| crystal | system | functional | remark | result |
|---|---|---|---|---|
| chlorinated monoclinic HfO2(-111), with 2.3 terminal Cl and 6.9 bridging Cl per nm² | one impact of a neutral 25 eV Ar atom, incident at 90° to the surface plane, undeflected path 0.48 Å from Cl and 1.72 Å from Hf, respectively 1.1 Å above and 0.6 Å below the highest host atom, depth positive below that atom, target temperature 0 K | r²SCAN molecular dynamics | one trajectory, not a mean | depth of the incident particle at 1.2 fs -4.77 Å; depth of the incident particle at 7.1 fs -4.12 Å; depth of the incident particle at 13 fs -3.47 Å; depth of the incident particle at 19.3 fs -2.83 Å; depth of the incident particle at 23.9 fs -2.46 Å; depth of the incident particle at 29.7 fs -2.19 Å |
| bare Pt(111) | one impact of a neutral 4 eV Xe atom, incident at 45° from the normal, on a line that passes 1.63 Å from Pt at the top and 1.95 Å from Pt at the top, slab at 0 K, depths below the host's highest atom, negative above it | r²SCAN molecular dynamics | one trajectory, not a mean | depth of the incident particle at 159.9 fs -1.96 Å; depth of the incident particle at 171.9 fs -1.93 Å; depth of the incident particle at 243.9 fs -2.38 Å; depth of the incident particle at 315.9 fs -3.14 Å; depth of the incident particle at 387.9 fs -3.90 Å; depth of the incident particle at 459.9 fs -4.63 Å |
| W(100) without adsorbates | one impact of a neutral 8 eV He atom, incident at 90° to the surface plane, undeflected path 1.18 and 1.37 Å from W atoms at the top and 1.5 Å below it, respectively, target temperature 0 K, depth increasing inward from the highest host atom | r²SCAN molecular dynamics | one trajectory, not a mean | depth of the incident particle at 23.8 fs 0.05 Å; depth of the incident particle at 25.9 fs 0.13 Å; depth of the incident particle at 37.1 fs -0.18 Å; depth of the incident particle at 45.8 fs -1.37 Å; depth of the incident particle at 53.2 fs -2.59 Å; depth of the incident particle at 60.3 fs -3.81 Å |
| Cl-Si(100)(2×1) with one Si-Cl bond on each dimer atom | one impact of a neutral 50 eV Ar atom, incident at 55° from the normal, on a line that passes 1.76 Å from Cl 1.9 Å above the top and 0.50 Å from Cl 1.9 Å above the top, slab at 0 K, depths below the host's highest atom, negative above it | r²SCAN molecular dynamics | one trajectory, not a mean | depth of the incident particle at 0.8 fs -5.17 Å; depth of the incident particle at 5 fs -4.80 Å; depth of the incident particle at 9.2 fs -4.42 Å; depth of the incident particle at 13.4 fs -4.06 Å; depth of the incident particle at 17.8 fs -3.72 Å; depth of the incident particle at 22.2 fs -3.42 Å |
| (0001) facet of a graphite crystal | one impact of a neutral 14 eV Ar atom, incidence angle 60° from the surface normal, impact parameters 1.38 and 1.31 Å to two top-layer C atoms, slab at 0 K, depth measured from the topmost host atom, positive inward | r²SCAN molecular dynamics | one trajectory, not a mean | depth of the incident particle at 1.3 fs -3.40 Å; depth of the incident particle at 9.2 fs -3.07 Å; depth of the incident particle at 17.1 fs -2.75 Å; depth of the incident particle at 25.1 fs -2.44 Å; depth of the incident particle at 33.4 fs -2.17 Å; depth of the incident particle at 42.1 fs -1.98 Å |